Simulation summary

Q: What does r²SCAN give for ZrBeN2 (space group P21/c)?
A: The theoretical density is 5.31 g cm⁻³, the E_compound − E_competing phases is 99 meV/atom and the cohesive energy per atom is 6.23 eV per atom.

Task: estimate the AFQMC on cohesion (against r2SCAN+rVV10) result for rock-salt BaS (space group Fm-3m).
Answer: AFQMC correction to E_coh -0.20 eV per atom

Q: What does r²SCAN give for CsKCrI4 (space group P-4n2)?
A: The volume per atom is 49.4 Å³ per atom.

Task: estimate the r2SCAN+rVV10 result for CsLaF4 (space group P4mm).
Answer: formation energy from the elements -3.94 eV per atom

Task: estimate the r²SCAN result for L21 ZnNi2Ge.
Answer: formation energy from the elements -0.21 eV per atom

Task: estimate the r2SCAN+U result for Li2CrO3 (space group Ama2).
Answer: formation energy from the elements -2.23 eV per atom

Task: estimate the r2SCAN+rVV10 result for In2ThBr6 (space group C2/c).
Answer: theoretical density 5.49 g cm⁻³, E_compound − E_competing phases -2 meV/atom and cohesive energy per atom 3.71 eV per atom

Task: estimate the r²SCAN result for tetragonal CsHF2.
Answer: net spin moment 0.00 Bohr magnetons per atom